N diffusion into the Al-terminated Al$_{3}$Ti(110) surface, N_ads → N_sub for the weakest-bound of 4 adatoms per cell (5.7 atoms nm⁻²), minimum-energy sites, subsurface site taken within the first 2.15 Å, coadsorbates staying on the surface
functional: r²SCAN+rVV10 on rescaled rev-vdW-DF2 geometries
remark: not checked against measurements
overall classical barrier height (ZPE excluded): 0.49 eV

hydroxylated monoclinic HfO2(-111), with 2.3 terminal OH and 2.3 bridging OH per nm², reaction O-H* + ZrCp(NMe2)3 → O-Zr(C5H5)(NMe2)2* + HNMe2 (first ligand exchange), 1.31 nm² cell
functional: ωB97M-V//r²SCAN+rVV10
remark: r2SCAN+rVV10 missed its lab check on barriers; no saddle was found; the barrier from the intact adsorbed state is unknown; the path ends above the lowest product, and the step's own rise may be far lower
overall reaction barrier, maximum energy rise from any state to a subsequent state, including product desorption: 0.93 eV